Computed values

rhombohedral InAl2BAs4 [R3m, no. 160] / PET-OMAD-S (machine-learned potential) (remark: without LO-TO splitting) / maximum zone-center phonon frequency (no LO-TO splitting) 610 cm⁻¹
tetragonal Sc3Ru2Pt [P4/mmm, no. 123] / DFT-PBEsol (remark: without LO-TO splitting) / maximum zone-center phonon frequency (no LO-TO splitting) 325 cm⁻¹